When F-43m GaP(111)B on P-3m1 AgScSe2(10-10) is calculated with r2SCAN+rVV10, the interfacial work of separation is 0.869 J/m^2 and the minimum atom–atom distance between film and substrate is 2.25 angstrom.

When Fm-3m CaF2(111) on Fm-3m RbF(100) is calculated with r2SCAN+rVV10, the interfacial work of separation is 0.262 J/m^2, the minimum atom–atom distance between film and substrate is 2.33 angstrom and the interface dipole barrier is 1.89 eV.

We ran r2SCAN+rVV10 on KCl(110) (Fm-3m) on top of SiGe(110) (F-43m) and found that its interfacial work of separation is 0.365 J/m^2, its minimum atom–atom distance between film and substrate is 2.18 angstrom and its interface dipole barrier is -1.48 eV.

When the V(110)–BeAl2O4(100) (olivine structure) interface is calculated with r2SCAN+rVV10 (remark: this method failed a lab check: a work of adhesion's change between two substrates), the interfacial work of separation is 2.21 J/m^2, the work of adhesion (limited to the metal's work of cohesion) is 2.21 J/m^2 and the wetting angle is 104 degrees.

We ran r2SCAN+rVV10 on C2/c GdNbO4(010) on R-3c Ga2O3(01-12) and found that its interfacial work of separation is 2.11 J/m^2, its minimum atom–atom distance between film and substrate is 1.93 angstrom and its interface dipole barrier is -0.584 eV.

When ZnS(110) (F-43m) on top of MoO3(100) (Pnma) is calculated with r2SCAN+rVV10, the interfacial work of separation is 0.308 J/m^2, the minimum atom–atom distance between film and substrate is 2.18 angstrom and the interface dipole barrier is -0.160 eV.

When P4/nmm LiOH(001) on Pmc21 AlInN2(100) [wurtzite (11-20)] is calculated with r2SCAN+rVV10, the interfacial work of separation is 1.67 J/m^2, the minimum atom–atom distance between film and substrate is 1.02 angstrom and the interface dipole barrier is -3.83 eV.

We ran r2SCAN+rVV10 on Fm-3m LaSb(100) on P42/mnm SnO2(100), fit 2 (remark: this method failed a lab check: work of separation) and found that its interfacial work of separation is 0.946 J/m^2.

We ran r2SCAN+rVV10 on RuAl(100) (Pm-3m) on top of GaN(110) (F-43m), coincidence cell 2 (remark: this method failed a lab check: work of separation) and found that its interfacial work of separation is 3.47 J/m^2.

When BaF2(111) (Fm-3m) on top of BaMg2As2(0001) (P-3m1) is calculated with r2SCAN+rVV10, the interfacial work of separation is 1.26 J/m^2, the minimum atom–atom distance between film and substrate is 1.97 angstrom and the interface dipole barrier is -1.68 eV.

When Ta(100) (Im-3m) on top of InF3(11-20) (R-3c) is calculated with r2SCAN+rVV10 (remark: this method failed a lab check: work of separation), the interfacial work of separation is 2.91 J/m^2.

We ran r2SCAN+rVV10 on Al(110) (Fm-3m) on top of ZnGa2O4(110) (Fd-3m), coincidence cell 3 (remark: this method failed a lab check: work of separation) and found that its interfacial work of separation is 2.23 J/m^2.